{"formula": "triclinic Cl1 In12 Sc18 Te36", "sg": "P-1", "case": "non-spin-polarized", "xc": "r2SCAN+rVV10", "mass per unit volume [g/cm3]": 5.44, "cohesive energy [eV/atom]": 4.01, "DOS at EF [per eV per atom]": 0.171}
{"formula": "orthorhombic Al1 Cd1 Sb1 Te1", "sg": "Pmn2_1", "xc": "HSE06+D3", "mean atomic volume [Å3/atom]": 30.5}
{"formula": "tetragonal Ni4 Sm1 Sn2(100)", "sg": "I4/mcm", "xc": "r²SCAN", "remark": "on (100), C next to Sm, H to Ni", "r2SCAN final-state (FS) energy of CH4 split into neighbouring adsorbates [eV]": -0.65}
{"formula": "tetragonal Mg15 Pb1 S32 Zn16", "sg": "I-4m2", "xc": "r2SCANh", "total magnetic moment per atom [μB/atom]": 0.00}